Simulation summary

Si [No. 227], (100) cleavage through a layer of substitutional As on Si sites, arsenic sheet concentration 1.69/nm², equivalent to 1 in every 4 primitive planar cells, neutral supercell, split at an interlayer distance of 1.36 Å by r2SCAN+rVV10 on r2SCAN geometries (remark: not checked against measurements) => change in relaxed ideal work of fracture per As atom (energy at the new surface minus that in the bulk, negative if embrittling) -1.63 eV, relaxed (W<sub>sep</sub> − W<sub>sep</sub>,pure)/W<sub>sep</sub>,pure -13.8 %, relaxed W<sub>sep</sub> (total for the two surfaces) 2.76 J m-2
Rh [Fm-3m], cleavage through a sheet of As on Rh sites in the (111) plane, 4.0 As per nm² or 1 per 4 primitive cells of the plane, neutral cell, cut between atomic planes 2.19 Å apart by PBEsol on rescaled r2SCAN geometries (remark: the same calculation in r2SCAN missed its lab check) => change in relaxed ideal work of fracture per As atom (energy at the new surface minus that in the bulk, negative if embrittling) -1.33 eV, relaxed (W<sub>sep</sub> − W<sub>sep</sub>,pure)/W<sub>sep</sub>,pure -17.5 %